Task: estimate the LDA result for C3Pb2Si3Sn2 in R3m (pressurized to 16 GPa).
Answer: mean density of states in a window of roughly ±0.2 eV centred on E_F 0.281 states/eV per atom

Q: What does r2SCANh give for As2Ga3Sb in P3m1?
A: The calculated direct gap E_g,dir is 0.464 eV.